HISS gives N on O's site in amorphous InGaZnO4 (at an O site originally bonded to Ga at 1.89 Å, Zn at 1.95 Å, In at 2.12 Å) (remark: a learned potential made the glass; not checked against measurements, and a related check on crystals missed; one site in one model; includes a lasting rearrangement of the glass) a (1+/1-) CTL below the CBM of 1.35 eV and a (1+/1-) CTL above the VBM of 1.94 eV.
r2SCAN predicts that a self-trapped hole center in a-Ga2O3 (peroxide configuration, q = +2) (on atoms up to a few Å from a valence-band-edge O atom initially bound to Ga (1.78 Å), Ga (1.92 Å) and Ga (1.94 Å)) (remark: a learned potential made the glass; not checked against measurements, and a related check on crystals missed; one site in one model) has a (2+/0) CTL below the CBM of 2.00 eV and a (2+/0) CTL above the VBM of 0.41 eV.
DD-PBE0 gives O_i in a-In-Ga-O (In:Ga = 1:5) (site optimized at q = 0 to a peroxide unit, with Ga neighbors 1.99 and 2.07 Å from one O and 1.88 and 2.34 Å from the other) (remark: a learned potential made the glass; not checked against measurements, and a related check on crystals missed; a single hole may be bound too weakly; one site in one model; a lower form of another sort isn't counted) a (0/1-) CTL below the CBM of 2.18 eV, a (1-/2-) CTL below the CBM of 2.72 eV, a (0/1-) CTL above the VBM of 2.16 eV and a (1-/2-) CTL above the VBM of 1.62 eV.
DD-PBE0 gives O interstitial in amorphous In-Ga-Zn-O (In:Ga:Zn = 1:1:2) (site with a peroxide configuration at q = 0, O–Ga and O–Zn bonds of 1.96 and 2.06 Å on one O and 1.88 and 1.93 Å on the other, respectively) (remark: a learned potential made the glass; not checked against measurements, and a related check on crystals missed; a single hole may be bound too weakly; one site in one model) a (0/1-) CTL below the CBM of 1.56 eV, a (1-/2-) CTL below the CBM of 2.08 eV, a (0/1-) CTL above the VBM of 1.85 eV and a (1-/2-) CTL above the VBM of 1.33 eV.
HSE06 (relaxed in HSE06) gives a single N-for-O substitution in an amorphous oxide with cation composition In:Ga:Zn = 5:1:3 (on O site, pre-defect bond distances 1.88 Å to Ga and 2.16/2.18/2.23 Å to In) (remark: a learned potential made the glass; not checked against measurements, and a related check on crystals missed; one site in one model) a (1+/0) CTL below the CBM of 0.44 eV, a (0/1-) CTL below the CBM of 0.53 eV, a (1+/1-) CTL above the VBM of 1.60 eV, a (1+/0) CTL above the VBM of 1.64 eV and a (0/1-) CTL above the VBM of 1.55 eV.
DD-PBE0 gives V_O in a-In-Ga-Zn-O (In:Ga:Zn = 3:2:1) (mean value over the sites) (remark: a learned potential made the glass; not checked against measurements; some of its traps are shallow in r2SCAN, and may ionise in a larger cell) a (2+/0) CTL below the CBM of 0.09 eV, a thermodynamic transition level ε(+2/0) measured downwards from the CBM, after any downhill hop in each charge state of -0.10 eV and a thermodynamic +2/0 transition level measured down from the CBM, both charges on a single site of 0.24 eV.
HSE06 gives O_i in a-In-Zn-O (In:Zn = 1:2) (at a site where it rests at charge 0 as a peroxide ion, with O bonded to Zn at 1.97 Å, In at 2.09 Å, and O bonded to Zn at 2.06 Å, Zn at 2.12 Å, Zn at 2.18 Å) (remark: a learned potential made the glass; not checked against measurements, and a related check on crystals missed; a single hole may be bound too weakly; one site in one model; a lower form of another sort isn't counted) a (0/1-) CTL below the CBM of 0.13 eV, a (1-/2-) CTL below the CBM of 0.71 eV, a (0/1-) CTL above the VBM of 1.89 eV and a (1-/2-) CTL above the VBM of 1.30 eV.
r2SCAN gives a single N-for-O substitution in an amorphous oxide with cation composition In:Ga:Zn = 4:1:1 (O site originally coordinated by four In atoms at 2.12, 2.15, 2.17 and 2.20 Å) (remark: a learned potential made the glass; not checked against measurements, and a related check on crystals missed; the RPA puts such levels lower in energy; one site in one model) a (1+/1-) CTL below the CBM of 0.37 eV.